Crystal & Symmetry & Method & Remark & Energy of mixing from ScTaGe4 and ScTaPb4 in the F222 structure [meV/atom] \\
\hline
monoclinic Pb$_{3}$TaScGe & C2 & PET-OMAD-S (machine-learned potential) & doubtful: the cell and its end members may not have kept one structure & 78.59 \\
monoclinic PbTaScGe$_{3}$ & C2 & r2SCAN & doubtful: it includes the strain energy of another functional's geometry & 102.3 \\